Calculations on ordered InP0.75Sb0.25 [R3m, rhombohedral] with DFT-r2SCAN yield a formation energy of -0.30 eV per atom. Calculations on Pt2TiMgSr [I-4m2, tetragonal] with r2SCAN+SOC (remark: doubtful: it includes the strain energy of another functional's geometry) yield a formation energy of -0.81 eV per atom. Calculations on TaCaNO2 [Pmc21, orthorhombic] with DFT-r2SCAN yield a formation energy of -2.67 eV per atom. Calculations on PdAuSn8 [P2/c] with DFT-PBEsol yield a formation energy of -0.22 eV per atom.